Computed values

According to ωB97M-V//r2SCAN+rVV10, acetic acid adsorbed on amorphous SiO2 with 2.1 OSiMe3 and 2.1 OH per nm² (undissociated, 0.69 molecules/nm²) (remark: not checked against measurements; one small patch, and a learned potential made the glass; the surface is metastable, as it has a lower form; at best metastable, as a reacted form is lower in r2SCAN+rVV10) has an adsorbate binding energy E_b (more negative = stronger binding) of -0.76 eV.